At the HSE06 level, La₅Ta₂O₁₂ (space group #12) shows an ion-clamped dielectric constant of 4.51, an optical index n of 2.12, a birefringence of 0.429, a sub-bandgap reflectance of 0.130 and an electronic polarizability of 38.3 Å³ per formula unit.

According to r2SCAN+U and HSE06, V3Si2O8 (space group Pc) has an ion-clamped dielectric constant of 5.51, an ionic contribution to the dielectric constant of 14.4, an optical index n of 2.35, a birefringence of 0.642, a sub-bandgap reflectance of 0.162 and an electronic polarizability of 18.8 Å³ per formula unit.

At the HSE06 level, La2InSbO7 (space group Imma) shows an ion-clamped dielectric constant of 3.96, an optical index n of 1.99, a birefringence of 0.005, a sub-bandgap reflectance of 0.110 and an electronic polarizability of 18.5 Å³ per formula unit.

According to HSE06, MnS2O6F2 (space group P-3) has an ion-clamped dielectric constant of 2.23, an optical index n of 1.49, a birefringence of 0.063, a sub-bandgap reflectance of 0.039 and an electronic polarizability of 10.5 Å³ per formula unit.

According to r2SCAN and r2SCAN+rVV10, BaSrMgSb₂ (space group #36) has an ion-clamped dielectric constant of 8.68, an ionic contribution to the dielectric constant of 6.67, an optical index n of 2.95, a birefringence of 0.070, a sub-bandgap reflectance of 0.243 and an electronic polarizability of 30.4 Å³ per formula unit.

At the HSE06 level, FeTh₂Se₅ (space group #15) shows an ion-clamped dielectric constant of 8.99, an optical index n of 3.00, a birefringence of 0.107, a sub-bandgap reflectance of 0.250 and an electronic polarizability of 34.3 Å³ per formula unit.

At the HSE06 level, Pb2O3 (space group Pnma) shows an ion-clamped dielectric constant of 6.93, an optical index n of 2.63, a birefringence of 0.015, a sub-bandgap reflectance of 0.202 and an electronic polarizability of 11.9 Å³ per formula unit.

At the HSE06 level, C₇H₃N₂O₆Rb (space group #15) shows an ion-clamped dielectric constant of 2.60, an optical index n of 1.61, a birefringence of 0.309, a sub-bandgap reflectance of 0.055 and an electronic polarizability of 18.8 Å³ per formula unit.

At the HSE06 level, Rb₂CoSe₂ (space group #72) shows an ion-clamped dielectric constant of 4.03, an optical index n of 2.01, a birefringence of 0.245, a sub-bandgap reflectance of 0.112 and an electronic polarizability of 18.6 Å³ per formula unit.

At the HSE06 level, BaPdS2 (space group Cmcm) shows an ion-clamped dielectric constant of 6.25, an optical index n of 2.50, a birefringence of 0.599, a sub-bandgap reflectance of 0.184 and an electronic polarizability of 15.4 Å³ per formula unit.

When Mg5Si2O8F2 (P21/c) is measured, the refractive index is 1.582 (chondrodite, at 589 nm, least principal value, synthetic) and the size of the birefringence is 0.03 (chondrodite). At the HSE06 level, Mg5Si2O8F2 (space group P21/c) shows an ion-clamped dielectric constant of 2.52, an optical index n of 1.59, a birefringence of 0.030, a sub-bandgap reflectance of 0.052 and an electronic polarizability of 14.3 Å³ per formula unit.

According to r²SCAN, Ba3LaRhO6 (space group R-3c) has an ion-clamped dielectric constant of 4.79, an ionic contribution to the dielectric constant of 12.4, an optical index n of 2.19, a birefringence of 0.144, a sub-bandgap reflectance of 0.139 and an electronic polarizability of 24.6 Å³ per formula unit.